interstitial H near the interface of SiO2 on Si(110), 3.0 Å into the amorphous SiO2 from interface 2, bonded to 1 O at charge +1, bonded to 1 Si at charge -1 by r2SCAN (remark: one site in one model; one charge is only metastable; its depth differs with its charge; the same calculation in HSE06 missed its lab check) → ε(+1/-1) − E_VBM, Si 0.95 eV